{"formula": "FeCoPtNi", "sg": "R3m, No. 160", "case": "(11-20) facet, 5.2 Å film", "xc": "PBEsol", "surface energy [J/m²]": 2.3}
{"formula": "BaNiSn", "sg": "P2_13, No. 198", "case": "(001) facet, 13.7 Å film", "xc": "PET-OMat-S (machine-learned potential)", "surface energy [J/m²]": 0.6}
{"formula": "Rb5AuO2Po", "sg": "P4/mmm", "case": "neutral Rb-on-Au antisite, 36-atom cell, from the pure elements", "xc": "PBEsol", "defect formation energy [eV]": 1.6}
{"formula": "AlB2-type hafnium diboride", "sg": "P6/mmm, No. 191", "xc": "PBEsol+SOC", "density of states within about 0.4 eV of the Fermi level [states/eV per atom]": 0.097}
{"formula": "Mn4NiAuN2", "sg": "P-6m2", "xc": "SevenNet-0 (machine-learned potential)", "elastic constant C44 [GPa]": 31.69, "Poisson's ratio (Hill average)": 0.365, "longitudinal speed of sound in a polycrystal [km/s]": 4.319, "transverse speed of sound in a polycrystal [km/s]": 1.990, "elastic Debye temperature [K]": 295.1}
{"formula": "Rh3In4", "sg": "R-3m", "xc": "r2SCAN", "density of states within about 0.4 eV of the Fermi level [states/eV per atom]": 0.456}
{"formula": "beta-barium orthotitanate", "case": "Bi replacing Ba (Bi_{Ba}) (8-fold site), 1 in 8", "xc": "optB88-vdW", "net spin moment of the cell [μB]": 1, "largest spin moment on one atom [μB]": 0.586}
{"formula": "Ru2CoPtAl4", "sg": "Cmmm", "case": "neutral Co vacancy, 32-atom cell", "xc": "PBEsol", "density of states within about 0.4 eV of the Fermi level [states/eV per atom]": 0.457, "net spin moment of the cell [μB]": 0.000, "largest spin moment on one atom [μB]": 0.000}
{"formula": "Rb2PdSe2", "sg": "Immm, No. 71", "case": "(100) facet, 5.7 Å film", "xc": "TASK", "work function [eV]": 2.6}
{"formula": "bismuth trifluoride", "sg": "Pnma, No. 62", "case": "(100) facet, 13.0 Å film", "xc": "r2SCAN", "electron affinity [eV]": 2.7}
{"formula": "SnZnO2", "sg": "P-1, No. 2", "case": "(001) facet, 13.3 Å film", "xc": "PBEsol", "mean distance to the nearest neighbour [Å]": 1.988, "distance between the film's outermost nuclei [Å]": 12.69, "shortest distance between two atoms [Å]": 1.910}
{"formula": "silver(II,III) oxide", "case": "(010) slab, about 9 Å thick", "xc": "PBEsol+D3(BJ)", "work function [eV]": 6.1}